[DFT (PBEsol)] Ag2B2Se3S in P1, No. 1: ΔHf = -0.08 eV atom⁻¹
[SOGGA] Hf2CS MAX phase in P63/mmc, No. 194: ΔHf = -1.47 eV atom⁻¹
[PET-OMAD-S (machine-learned potential)] Ga4PAs2N in Amm2, No. 38: ΔHf = -0.22 eV atom⁻¹
[DFT-LDA] SrPtNi in Imma, No. 74 (remark: doubtful: it includes the strain energy of another functional's geometry): ΔHf = -0.50 eV atom⁻¹
[DFT (r2SCAN)] Zr4In2BC in P-3m1, No. 164: ΔHf = -0.69 eV atom⁻¹
[vdW-DF3-opt2] Ag3Ge in Pm-3m, No. 221: ΔHf = 0.09 eV atom⁻¹
[optB86b-vdW] HfTa2V3N6 in P-6m2, No. 187: ΔHf = -1.31 eV atom⁻¹
[MACE-MPA-0 (machine-learned potential)] HgSn4S5 in R-3m, No. 166: ΔHf = -0.33 eV atom⁻¹
[DFT (PBEsol)] CaInAl in P-62m, No. 189: ΔHf = -0.31 eV atom⁻¹
[r2SCAN+D3(BJ)-ATM] SrInGaSnO6 in R3, No. 146: ΔHf = -2.19 eV atom⁻¹
[hybrid DFT (HSE06)] In2ZrTi in P4mm: ΔHf = -0.07 eV atom⁻¹
[PET-MAD-S 1.6 (machine-learned potential)] Ti3NbPd8 in Immm, No. 71: ΔHf = -0.60 eV atom⁻¹
[DFT (PBEsol)] Zr3Sc3Ru2Pt4 in I4/mmm, No. 139: ΔHf = -0.94 eV atom⁻¹
[hybrid DFT (HSE06)] Zr3CN2 in P-62m, No. 189 (remark: doubtful: it includes the strain energy of another functional's geometry): ΔHf = -1.05 eV atom⁻¹
[hybrid DFT (HSE06)] MgYNi2Ga2 in P-3m1: ΔHf = -0.52 eV atom⁻¹
[DFT (r2SCAN)] AlBiO4 in Cmcm, No. 63: ΔHf = -1.72 eV atom⁻¹